At the r2SCAN meta-GGA level, CaMnAs2 (P4/nmm) shows an unscreened Drude plasma frequency ħω_p of 4.76 eV, a lowest unscreened intraband plasma energy over electric-field directions of 0.16 eV, an energy of the lowest-lying plasmon of 15.72 eV, a solar-weighted absorptance of an optically thick sample of 50 %, a luminous transmittance T_lum for a 10 nm thin film of 48 % and a spectral width of the hyperbolic regime of 1.30 eV.